Simulation summary

Q: What does r²SCAN give for Sr2Pd12Cu5 (R-3m)?
A: The width of hyperbolic range is 0.00 eV and the mean interband ε2 from 800 to 2500 nm is 39.